DFT results

ZrSc$_2$RhCu$_2$Al$_3$ (Amm2)
functional: r²SCAN
mean Sc–neighbor distance (15 nearest neighbors): 3.109 angstrom